Computed values

compound	space group	method	result
W3Mo4	I4/mmm	PBEsol	polycrystalline shear modulus in the Voigt-Reuss-Hill approximation 136.9 GPa; aggregate Young's modulus Y (VRH) 356.2 GPa; single-crystal elastic constant C11 509.2 GPa; single-crystal elastic constant C12 194.8 GPa; single-crystal elastic constant C13 189.2 GPa; single-crystal elastic constant C33 517.3 GPa
Sc2Ru4GaZn	P4/mmm	PET-MAD-S 1.6 (machine-learned potential)	polycrystalline shear modulus in the Voigt-Reuss-Hill approximation 55.60 GPa; aggregate Young's modulus Y (VRH) 150.5 GPa; single-crystal elastic constant C11 254.1 GPa; single-crystal elastic constant C12 113.3 GPa; single-crystal elastic constant C13 144.3 GPa; single-crystal elastic constant C33 225.9 GPa
Zn2Pb2As3P	C2	PET-OMat-S (machine-learned potential)	polycrystalline shear modulus in the Voigt-Reuss-Hill approximation 24.52 GPa; aggregate Young's modulus Y (VRH) 63.04 GPa; Poisson's ratio (Hill) 0.285; polycrystalline longitudinal sound velocity 3.634 km s⁻¹; transverse sound velocity v_t of the polycrystalline aggregate 1.992 km s⁻¹; θ_D from elastic constants 220.7 K
Ce2Ir3PdSi4	P-4m2	SevenNet-0 (machine-learned potential)	polycrystalline shear modulus in the Voigt-Reuss-Hill approximation 31.43 GPa; aggregate Young's modulus Y (VRH) 88.51 GPa; single-crystal elastic constant C11 191.7 GPa; single-crystal elastic constant C12 129.1 GPa; single-crystal elastic constant C13 146.1 GPa; single-crystal elastic constant C33 238.3 GPa
Cu3Al3SiSe8	P-4	PET-MAD-S 1.6 (machine-learned potential)	polycrystalline shear modulus in the Voigt-Reuss-Hill approximation 27.59 GPa; aggregate Young's modulus Y (VRH) 71.07 GPa; single-crystal elastic constant C11 79.11 GPa; single-crystal elastic constant C12 39.07 GPa; single-crystal elastic constant C13 47.18 GPa; single-crystal elastic constant C33 78.28 GPa
RuCo2AlC	P4/mmm	MACE-MPA-0 (machine-learned potential)	polycrystalline shear modulus in the Voigt-Reuss-Hill approximation 97.57 GPa; aggregate Young's modulus Y (VRH) 254.7 GPa; single-crystal elastic constant C11 371.7 GPa; single-crystal elastic constant C12 140.9 GPa; single-crystal elastic constant C13 129.8 GPa; single-crystal elastic constant C33 417.7 GPa
SrMnSO6	P312	SevenNet-l3i5 (machine-learned potential)	polycrystalline shear modulus in the Voigt-Reuss-Hill approximation 46.43 GPa; aggregate Young's modulus Y (VRH) 120.6 GPa; single-crystal elastic constant C11 211.9 GPa; single-crystal elastic constant C12 89.41 GPa; single-crystal elastic constant C13 51.68 GPa; single-crystal elastic constant C33 131.1 GPa
Nb3TaMo4	P4/mmm	MACE-MPA-0 (machine-learned potential)	polycrystalline shear modulus in the Voigt-Reuss-Hill approximation 73.71 GPa; aggregate Young's modulus Y (VRH) 202.0 GPa; single-crystal elastic constant C11 470.3 GPa; single-crystal elastic constant C12 152.6 GPa; single-crystal elastic constant C13 153.8 GPa; single-crystal elastic constant C33 472.7 GPa
Hf2Ru2SiGe3	Amm2	PET-OMat-S (machine-learned potential)	polycrystalline shear modulus in the Voigt-Reuss-Hill approximation 54.74 GPa; aggregate Young's modulus Y (VRH) 146.8 GPa; Poisson's ratio (Hill) 0.341; polycrystalline longitudinal sound velocity 4.697 km s⁻¹; transverse sound velocity v_t of the polycrystalline aggregate 2.310 km s⁻¹; θ_D from elastic constants 304.6 K
AuSbO2	R-3m	AM05	polycrystalline shear modulus in the Voigt-Reuss-Hill approximation 16.17 GPa; aggregate Young's modulus Y (VRH) 46.09 GPa; single-crystal elastic constant C11 120.9 GPa; single-crystal elastic constant C12 69.99 GPa; single-crystal elastic constant C13 101.6 GPa; single-crystal elastic constant C33 207.1 GPa
Ce2Pt4ZnAl3	P-4m2	PET-OMat-S (machine-learned potential)	polycrystalline shear modulus in the Voigt-Reuss-Hill approximation 17.94 GPa; aggregate Young's modulus Y (VRH) 51.02 GPa; single-crystal elastic constant C11 130.6 GPa; single-crystal elastic constant C12 81.24 GPa; single-crystal elastic constant C13 107.4 GPa; single-crystal elastic constant C33 148.9 GPa
Ga5N2PAs2	R3m	PET-MAD-S 1.6 (machine-learned potential)	polycrystalline shear modulus in the Voigt-Reuss-Hill approximation 51.55 GPa; aggregate Young's modulus Y (VRH) 131.0 GPa; single-crystal elastic constant C11 158.5 GPa; single-crystal elastic constant C12 60.57 GPa; single-crystal elastic constant C13 51.98 GPa; single-crystal elastic constant C33 213.2 GPa
Ca3CdO	Pm-3m	PET-OMat-S (machine-learned potential)	polycrystalline shear modulus in the Voigt-Reuss-Hill approximation 23.47 GPa; aggregate Young's modulus Y (VRH) 59.92 GPa; single-crystal elastic constant C11 60.16 GPa; single-crystal elastic constant C12 36.95 GPa; single-crystal elastic constant C44 37.49 GPa; Poisson's ratio (Hill) 0.277
Ga2Al2BP5	R3m	GFN1-xTB (tight binding)	polycrystalline shear modulus in the Voigt-Reuss-Hill approximation 39.22 GPa; aggregate Young's modulus Y (VRH) 101.3 GPa; single-crystal elastic constant C11 132.1 GPa; single-crystal elastic constant C12 60.51 GPa; single-crystal elastic constant C13 43.94 GPa; single-crystal elastic constant C33 167.1 GPa
Ca2MgAsN	P4/mmm	SOGGA	polycrystalline shear modulus in the Voigt-Reuss-Hill approximation 60.60 GPa; aggregate Young's modulus Y (VRH) 142.4 GPa; single-crystal elastic constant C11 160.0 GPa; single-crystal elastic constant C12 16.64 GPa; single-crystal elastic constant C13 35.40 GPa; single-crystal elastic constant C33 163.4 GPa
SrVB4	P6/mmm	MACE-MPA-0 (machine-learned potential)	polycrystalline shear modulus in the Voigt-Reuss-Hill approximation 151.4 GPa; aggregate Young's modulus Y (VRH) 363.0 GPa; single-crystal elastic constant C11 419.0 GPa; single-crystal elastic constant C12 96.07 GPa; single-crystal elastic constant C13 101.9 GPa; single-crystal elastic constant C33 374.8 GPa
AgTeS2	Pmn21	PBEsol	polycrystalline shear modulus in the Voigt-Reuss-Hill approximation 15.39 GPa; aggregate Young's modulus Y (VRH) 40.15 GPa; Poisson's ratio (Hill) 0.304; polycrystalline longitudinal sound velocity 3.185 km s⁻¹; transverse sound velocity v_t of the polycrystalline aggregate 1.690 km s⁻¹; θ_D from elastic constants 197.5 K
Fe4Co2PdNi3	Amm2	PET-OMat-S (machine-learned potential)	polycrystalline shear modulus in the Voigt-Reuss-Hill approximation 69.14 GPa; aggregate Young's modulus Y (VRH) 181.1 GPa; Poisson's ratio (Hill) 0.309; polycrystalline longitudinal sound velocity 5.314 km s⁻¹; transverse sound velocity v_t of the polycrystalline aggregate 2.791 km s⁻¹; θ_D from elastic constants 409.7 K
Zr3CN2	P-3m1	PET-OMat-S (machine-learned potential)	polycrystalline shear modulus in the Voigt-Reuss-Hill approximation 140.8 GPa; aggregate Young's modulus Y (VRH) 349.6 GPa; E − E(P-6m2 ordering) -11.87 meV per atom; Poisson's ratio (Hill) 0.241; polycrystalline longitudinal sound velocity 7.703 km s⁻¹; transverse sound velocity v_t of the polycrystalline aggregate 4.497 km s⁻¹
ZrGeO4	I41/amd	r2SCAN	polycrystalline shear modulus in the Voigt-Reuss-Hill approximation 90.42 GPa; aggregate Young's modulus Y (VRH) 237.5 GPa; single-crystal elastic constant C11 372.6 GPa; single-crystal elastic constant C12 82.61 GPa; single-crystal elastic constant C13 145.4 GPa
Hf4InC2As	P-6m2	PET-OMat-S (machine-learned potential)	polycrystalline shear modulus in the Voigt-Reuss-Hill approximation 91.40 GPa; aggregate Young's modulus Y (VRH) 225.8 GPa; single-crystal elastic constant C11 256.8 GPa; single-crystal elastic constant C12 75.63 GPa; single-crystal elastic constant C13 87.99 GPa; single-crystal elastic constant C33 262.8 GPa
IrRh7	Fm-3m	GFN1-xTB (tight binding)	polycrystalline shear modulus in the Voigt-Reuss-Hill approximation 90.24 GPa; aggregate Young's modulus Y (VRH) 234.7 GPa; single-crystal elastic constant C11 305.3 GPa; single-crystal elastic constant C12 141.0 GPa; single-crystal elastic constant C44 96.06 GPa; Poisson's ratio (Hill) 0.300
Mo3MnSn2C2	P3m1	PET-OMat-S (machine-learned potential)	polycrystalline shear modulus in the Voigt-Reuss-Hill approximation 49.08 GPa; aggregate Young's modulus Y (VRH) 128.7 GPa; single-crystal elastic constant C11 197.1 GPa; single-crystal elastic constant C12 82.63 GPa; single-crystal elastic constant C13 77.38 GPa; single-crystal elastic constant C33 160.9 GPa
Cr3Mn4	I4/mmm	PET-OMat-S (machine-learned potential)	polycrystalline shear modulus in the Voigt-Reuss-Hill approximation 97.01 GPa; aggregate Young's modulus Y (VRH) 228.3 GPa; single-crystal elastic constant C11 231.2 GPa; single-crystal elastic constant C12 59.14 GPa; single-crystal elastic constant C13 61.50 GPa; single-crystal elastic constant C33 231.7 GPa